According to r2SCAN+rVV10, Si2Cl6 adsorbed on TiN(111), with a full layer of NH in the places of the next N (coverage 1.08 per nm², intact) (remark: an idealized termination) has a deformation energy of the surface of 0.00 eV, a deformation energy of the adsorbate of 0.07 eV, an interaction energy of the deformed adsorbate and surface of -0.58 eV and a nonlocal dispersion term of the adsorption energy of -0.48 eV. According to r2SCAN+rVV10, AlCl3/AlN(10-10)-(NH2,H) with one NH2 on every top Al and one H on every top N (adsorbed without dissociation, 1.08/nm²) has a deformation energy of the surface of 1.41 eV, a deformation energy of the adsorbate of 2.02 eV, an interaction energy of the deformed adsorbate and surface of -5.91 eV, a nonlocal dispersion term of the adsorption energy of -0.43 eV, a zero-point energy change on adsorption of 0.04 eV and a highest harmonic wavenumber of the adsorbate of 672 cm-1. At the r2SCAN+rVV10 level, HfCp(NMe2)3 adsorbed on amorphous SiO2 with 4.1 OH per nm² (adsorbed without dissociation, 0.69/nm²) (remark: one small patch, and a learned potential made the glass; the surface is metastable, as it has a lower form; at best metastable, as a reacted form is lower in r2SCAN+rVV10) shows a deformation energy of the surface of 0.38 eV, a deformation energy of the adsorbate of 0.27 eV, an interaction energy of the deformed adsorbate and surface of -1.96 eV and a nonlocal dispersion term of the adsorption energy of -0.60 eV. At the r2SCAN+rVV10 level, CHF3/m-HfO2(-111), hydroxylated (terminal OH: 2.3 nm⁻², bridging OH: 2.3 nm⁻², H2O: 2.3 nm⁻²) (adsorbed without dissociation, 0.76/nm²) shows a deformation energy of the surface of 0.05 eV, a deformation energy of the adsorbate of 0.04 eV, an interaction energy of the deformed adsorbate and surface of -0.69 eV, a nonlocal dispersion term of the adsorption energy of -0.23 eV, a zero-point energy change on adsorption of 0.02 eV and a highest harmonic wavenumber of the adsorbate of 3176 cm-1. At the r2SCAN+rVV10 level, SiMe3(NEt2) adsorbed on Si(100)-(2×1), with one OH and one H on each dimer, and every OH on the same side of the row (coverage 0.85 per nm², intact) shows a deformation energy of the surface of 0.15 eV, a deformation energy of the adsorbate of 0.07 eV, an interaction energy of the deformed adsorbate and surface of -1.05 eV and a nonlocal dispersion term of the adsorption energy of -0.44 eV. According to r2SCAN+rVV10, AlCl3 adsorbed on fluorinated bixbyite Y2O3(111) with 9.3 F per nm² (adsorbed without dissociation, 0.52/nm²) (remark: one of several forms of this termination) has a deformation energy of the surface of 0.58 eV, a deformation energy of the adsorbate of 0.66 eV, an interaction energy of the deformed adsorbate and surface of -4.53 eV, a nonlocal dispersion term of the adsorption energy of -0.36 eV, a zero-point energy change on adsorption of 0.04 eV and a highest harmonic wavenumber of the adsorbate of 762 cm-1. At the r2SCAN+rVV10 level, SiH3(NiPr2) adsorbed on bare monoclinic ZrO2(-111) (coverage 0.75 per nm², intact) shows a deformation energy of the surface of 0.57 eV, a deformation energy of the adsorbate of 1.96 eV, an interaction energy of the deformed adsorbate and surface of -3.79 eV and a nonlocal dispersion term of the adsorption energy of -0.66 eV. At the r2SCAN+rVV10 level, MeCHO adsorbed on Ru(0001), with a full layer of H in fcc hollows (adsorbed without dissociation, 0.99/nm²) (remark: at best metastable, as a reacted form is lower in r2SCAN+rVV10) shows a deformation energy of the surface of 0.00 eV, a deformation energy of the adsorbate of 0.00 eV, an interaction energy of the deformed adsorbate and surface of -0.31 eV and a nonlocal dispersion term of the adsorption energy of -0.21 eV. At the r2SCAN+rVV10 level, benzotriazole adsorbed on β-Si3N4(0001) with 6.0 NH2 and 6.0 NH per nm² (coverage 0.67 per nm², intact) shows a deformation energy of the surface of 0.15 eV, a deformation energy of the adsorbate of 0.05 eV, an interaction energy of the deformed adsorbate and surface of -0.99 eV and a nonlocal dispersion term of the adsorption energy of -0.32 eV. According to r2SCAN+rVV10, SiMe2(NMe2)2 adsorbed on amorphous InGaZnO4 with 6.9 OH per nm² (adsorbed without dissociation, 0.86/nm²) (remark: one small patch, and a learned potential made the glass; the surface is metastable, as it has a lower form; a bond of the surface opens) has a deformation energy of the surface of 1.10 eV, a deformation energy of the adsorbate of 0.49 eV, an interaction energy of the deformed adsorbate and surface of -2.87 eV and a nonlocal dispersion term of the adsorption energy of -0.53 eV. According to r2SCAN+rVV10, SiMe2Cl2 adsorbed on bare NiAl(110) (adsorbed without dissociation, 1.08/nm²) (remark: at best metastable, as a reacted form is lower in r2SCAN+rVV10) has a deformation energy of the surface of 0.00 eV, a deformation energy of the adsorbate of 0.00 eV, an interaction energy of the deformed adsorbate and surface of -0.42 eV and a nonlocal dispersion term of the adsorption energy of -0.30 eV. At the r2SCAN+rVV10 level, atomic H adsorbed on W(110), with half a layer of O in threefold hollows (2×1) (adsorbate surface density 0.88 × 10¹⁸ m⁻²) shows a deformation energy of the surface of 0.04 eV, an interaction energy of the deformed adsorbate and surface of -2.92 eV, a nonlocal dispersion term of the adsorption energy of -0.05 eV, a zero-point energy change on adsorption of 0.17 eV and a highest harmonic wavenumber of the adsorbate of 1400 cm-1. At the r2SCAN+rVV10 level, CpH adsorbed on bare NiSi(010), in the setting Pnma, whose b is the shortest axis (adsorbed without dissociation, 0.89/nm²) (remark: the thin slab distorts; the surface is metastable, as it has a lower form) shows a deformation energy of the surface of 0.25 eV, a deformation energy of the adsorbate of 2.41 eV, an interaction energy of the deformed adsorbate and surface of -5.31 eV and a nonlocal dispersion term of the adsorption energy of -0.48 eV. At the r2SCAN+rVV10 level, dicobalt hexacarbonyl tert-butylacetylene adsorbed on bare C54-TiSi2(001) (adsorbed without dissociation, 0.64/nm²) (remark: partly dissociated, with a bond stretched by over 18%; the thin slab distorts; the surface is metastable, as it has a lower form) shows a deformation energy of the surface of 0.87 eV, a deformation energy of the adsorbate of 9.64 eV, an interaction energy of the deformed adsorbate and surface of -15.41 eV and a nonlocal dispersion term of the adsorption energy of -1.17 eV. At the r2SCAN+rVV10 level, PhSH adsorbed on Mo(110), with half a layer of O in threefold hollows (2×1) (adsorbed without dissociation, 0.89/nm²) shows a deformation energy of the surface of 0.15 eV, a deformation energy of the adsorbate of 0.03 eV, an interaction energy of the deformed adsorbate and surface of -1.57 eV and a nonlocal dispersion term of the adsorption energy of -0.62 eV. According to r2SCAN+rVV10, AlMe3 adsorbed on 4H-SiC(000-1), with one H on each top C atom (adsorbed without dissociation, 1.02/nm²) has a deformation energy of the surface of 0.00 eV, a deformation energy of the adsorbate of 0.01 eV, an interaction energy of the deformed adsorbate and surface of -0.46 eV and a nonlocal dispersion term of the adsorption energy of -0.31 eV.